Task: estimate the r2SCAN result for an O atom (bonded to 1 In and 3 Zn; 3.12 Å from the defect) at interstitial H (charge -1; as H on metal; nearest metals Zn at 1.6 Å, In at 2.1 Å, Zn at 2.6 Å, Zn at 3.2 Å and Zn at 3.2 Å) in amorphous In-Zn oxide (In:Zn = 1:5) (remark: such values missed their lab check; a learned potential made the glass; usually not the lowest form at this charge).
Answer: electric quadrupole coupling constant C_Q of the O-17 nucleus -1.50 MHz and η (EFG) 0.45

Q: What does PBE0-D3(BJ)/SMD//B3LYP-D4 give for Si–O bond cleavage by aqueous F⁻ in the low-k organosilicate cluster model Si(OSiH3)(CH3)2-OSiH3 (3 additional explicit water molecules, 1 M etchant, direct pathway without adduct formation) (remark: this method missed its lab check)?
A: The Gibbs free energy of association of the separated reactants into the reactant complex at 25 °C is 38.1 kJ mol⁻¹, the transition-state free energy relative to infinitely separated reactants at 25 °C (Si–F bond forms as Si–O bond breaks) is 125.4 kJ mol⁻¹ and the G(product complex) − G(separated reactants) at 25 °C is 56.7 kJ mol⁻¹.

Task: estimate the r2SCAN result for Ta (tantalum metal) (space group #229) (uniaxial tension along [111] superimposed on a constant hydrostatic pressure of 8 GPa, other stress components relaxed, stress and strain relative to the hydrostatic state) (remark: not checked against measurements; approximate; only a few wavevectors were tested).
Answer: true stress at the onset of the first instability (soft phonon mode) 25.4 GPa and nominal tensile strain at the onset of instability 20.3 %

Task: estimate the HSE06 on r²SCAN geometries result for a Zn atom (neighbours O at 1.94, 2.04 and 2.06 Å; H at 1.65 Å; nearest metal Zn at 2.82 Å; 1.65 Å from the defect) at an O vacancy holding one H (charge +1; as H on metal; the missing O was bonded to 2 In and 2 Zn; nearest metals Zn at 1.8 Å, Zn at 2.0 Å, In at 2.3 Å, In at 2.6 Å and Ga at 3.4 Å) in amorphous InGaZnO_x (In/Ga/Zn molar ratio 2/1/1) (remark: such values missed their lab check; a learned potential made the glass).
Answer: ⁶⁷Zn quadrupole coupling constant (C_Q) -16.3 MHz and η (EFG) 0.65

Q: What does RPBE ΔSCF on r²SCAN+rVV10 geometries give for a Cl atom (in Cl3MoO; bonded to Mo, and to Al of the surface; one of 3 alike) of the adsorbed product of the step MoOCl4 → MoOCl3* + Cl* on bare (111)-oriented aluminum surface (surface coverage 0.91 nm⁻²) (remark: not checked against measurements; the product may have lower forms)?
A: The Cl 2p3/2 core-electron binding energy shift (ΔCEBE) relative to Cl bound to Mo in an isolated MoOCl4 molecule once the adsorbate-free substrate's work function is added is -2.80 eV.

Task: estimate the PBEsol ΔSCF on r²SCAN geometries result for a Ti atom (bonded to 1 O at 1.98 Å and 5 N at 2.04 to 2.20 Å; 3.1 Å from the defect's centre; in the electrode's outer plane) at C on O's site (0.8 Å outside the electrode's outer plane) in a stack of TiN(001)/monoclinic ZrO2(010)/TiN(001) capacitor with excess oxygen (5.5 atoms/nm²) (remark: atoms' shifts narrowly missed their lab check; one small model of the interface; includes a wider rearrangement of the stack; atoms move off their sites).
Answer: Fermi-level-referenced Ti 2p3/2 binding energy (calibrated with one measured line) 456.09 eV, Ti 2p core-level shift relative to the mean binding energy inside the defect-free electrode 0.60 eV, initial-state contribution to the Ti 2p core-level shift relative to the mean line position inside the electrode without the defect 0.49 eV and core-hole relaxation part of the Ti 2p chemical shift with respect to the average line inside the electrode in the pristine structure 0.11 eV

Task: estimate the PBE0-D3(BJ)/SMD//B3LYP-D4 result for the aqueous-phase Si-O bond-breaking reaction between the HF2⁻ anion and Si(OH)3-OH (no further explicit waters, etchant at 1 mol/L, associative path) (remark: this method missed its lab check; with so few waters the separated reactants lie too high, so the etchant seems too reactive).
Answer: ΔG‡ at 25 °C (maximum rise in G from the reactants or any prior minimum) 44.7 kJ mol⁻¹ and log₁₀(k_TST/s⁻¹) per bond (25 °C, [etchant] = 1 M) 5.0

Q: What does r²SCAN+rVV10 give for a surface Ru atom (bonded to 9 Ru, and to C of the adsorbate; 1.2 Å below the adsorbate-free surface's top heavy atom) beside the adsorbed product of the step Pt(MeCp)Me3 → C9H15Pt* + H* (Pt(MeCp)Me3 dissociates at a C-H bond of the ring's methyl) on Ru(0001), with a quarter layer of O in hcp hollows (2×2) (coverage 0.99 per nm²) (remark: the product may have lower forms)?
A: The smallest bond length d(Ru–Ru) is 2.59 Å, the maximum Ru–Ru bond length is 2.72 Å and the Ru–C bond length to the adsorbate is 2.50 Å.